{"formula": "Hf0.5Zr0.5O2, tetragonal, S.G. P42/nmc, 6.25% of cation sites occupied by Ge", "case": "in-plane lattice fixed to the polar phase's (111) plane at -3% biaxial strain, most stable orientation of this phase, one Hf15Zr15Ge2O64 special quasirandom structure", "xc": "r2SCAN+rVV10", "remark": "this method missed its lab check; the tetragonal cell is distorted, and is tetragonal only on average", "energy relative to the antipolar Pbca film [meV per formula unit]": -33.5}
{"formula": "Al-doped tetragonal (P42/nmc) Hf0.5Zr0.5O2 with Al on 6.25% of cation sites and compensating vacancies on 1.56% of O sites", "case": "in-plane lattice fixed to the polar phase's (111) plane at -3% biaxial strain, most stable orientation of this phase, one Hf15Zr15Al2O63 special quasirandom structure", "xc": "HSE06 on r2SCAN+rVV10 geometries", "remark": "the same calculation in r2SCAN+rVV10 missed its lab check; the tetragonal cell is distorted, and is tetragonal only on average", "energy relative to the antipolar Pbca film [meV per formula unit]": -63.4}